Hf5Ge3Si (P63/mcm), pair: Ge Si by a learned potential, in random cells that it relaxed and DFT didn't → MLIP ordering energy (MLIP-relaxed cells, no DFT relaxation) 12 meV per atom